Calculated properties

The (011) surface of NaCu7Ga8O16 (P1, No. 1) was studied in DFT (r2SCAN), where its surface formation energy equals 0.97 J m⁻².
Within DFT (r2SCAN), the (310) surface of PrRu4As12 (Im-3, No. 204) is found to have a surface formation energy of 1.30 J m⁻².
Within DFT (r2SCAN), the (010) surface of Cs12Hg12GaSb11Se36 (Cm, No. 8) is found to have a surface formation energy of 0.19 J m⁻².
Within r²SCAN+rVV10, the (100) surface of AcSiSe3 (P2_1/c, No. 14) is found to have a surface formation energy of 0.51 J m⁻².
The (010) surface of Ga16MoSi15O48 (P312, No. 149) was studied in DFT (r2SCAN), where its surface formation energy equals 1.22 J m⁻².
The (10-10) surface of LaGeBO5 (P31) was studied in DFT (r2SCAN), where its surface formation energy equals 0.98 J m⁻².
Within DFT (r2SCAN), the (01-12) surface of Hf3Fe8Ga (R3m, No. 160) is found to have a surface formation energy of 2.31 J m⁻².
The (01-18) surface of Mg3Pd4Sb (R-3m, No. 166) was studied in r²SCAN+rVV10, where its surface formation energy equals 1.24 J m⁻².
The (010) surface of MgXe7I8F56 (C2/m) was studied in r²SCAN+rVV10, where its surface formation energy equals 0.21 J m⁻².
Within DFT (r2SCAN), the (010) surface of CsLuMgTe3 (Cmcm, No. 63) is found to have a surface formation energy of 0.20 J m⁻².
Within r²SCAN+rVV10, the (114) surface of beta-BiAsO4 is found to have a surface formation energy of 0.85 J m⁻².
The (100) surface of Cd2UO5 (C2/c, No. 15) was studied in DFT (r2SCAN), where its surface formation energy equals 0.72 J m⁻².